Computed values

According to RPBE, Ge diffusion along the Σ7 (321)[-111] symmetric tilt grain boundary in fcc Al (remark: the same calculation in r2SCAN missed its lab check) has a segregation energy from the Al lattice interior, most stable bulk site as reference (negative = stable segregation) of -0.26 eV.